Simulation summary

Within PBEsol ΔSCF on r2SCAN+rVV10 geometries, a surface W atom (bonded to 10 W, and to Cl of the adsorbate; level with the adsorbate-free surface's top heavy atom; one of 8 alike) beside reacted Si(nPr)Cl3 (split into C3H7Si (on W) and 3 × Cl (on W)) on bare (110)-oriented tungsten surface (coverage 0.88 per nm²) (remark: its lab check passed, but had no case like this; other products may be lower) is found to have a W 4f7/2 binding energy (referenced to the Fermi level, calibrated to one measured line) of 31.24 eV and a W 4f7/2 binding energy shift relative to the substrate peak of -0.15 eV.